orthorhombic Na2Sb(SO4)F3 (space group Cmce) by r2SCAN → mean electron effective mass 2.60 m_e
trigonal Rb3Zn2VF9 (space group P-3m1) by r2SCAN+U → mean electron effective mass 0.50 m_e
monoclinic La6Bi3SbSe2 (space group C2/m) by r2SCAN+rVV10 → mean Bader basin volume (La) 24.6 Å³, mean Bader basin volume (Bi) 45.3 Å³, mean Bader basin volume (Sb) 43.9 Å³, mean Bader basin volume (Se) 36.0 Å³
orthorhombic Y5MgCo2 (space group Immm) by r2SCAN → formation energy 0.06 eV/atom